MnCo<sub>3</sub>Ni<sub>4</sub>Al<sub>8</sub> [I4/mmm]
functional: DFT (PBEsol)
highest zone-centre vibration of the computed cell: 410.2 cm⁻¹
Poisson's ratio (Hill average): 0.268
longitudinal speed of sound in a polycrystal: 7.153 km/s
transverse speed of sound in a polycrystal: 4.028 km/s
elastic Debye temperature: 589.8 K

Ba<sub>3</sub>SrTaNbO<sub>9</sub> [P3m1]
functional: SevenNet-l3i5 (machine-learned potential)
highest zone-centre vibration of the computed cell: 800.4 cm⁻¹

Ru<sub>3</sub>Ga [P6<sub>3</sub>/mmc]
functional: PET-OMAD-S (machine-learned potential)
highest zone-centre vibration of the computed cell: 255.0 cm⁻¹

LaAlSiO<sub>5</sub> [C2/c]
functional: SevenNet-l3i5+D3(BJ) (machine-learned potential)
highest zone-centre vibration of the computed cell: 929.5 cm⁻¹

Ca<sub>4</sub>CuAg<sub>3</sub>Co<sub>2</sub>O<sub>4</sub>S<sub>4</sub> [C222]
functional: MACE-MPA-0 (machine-learned potential)
highest zone-centre vibration of the computed cell: 492.7 cm⁻¹

Ba<sub>3</sub>SrRh<sub>4</sub>Co<sub>4</sub>Sn<sub>8</sub> [I4mm]
functional: PET-OMat-S (machine-learned potential)
highest zone-centre vibration of the computed cell: 198.2 cm⁻¹
energy of mixing from BaRhCoSn2 and SrRhCoSn2 in the P4/nmm structure: 1.719 meV/atom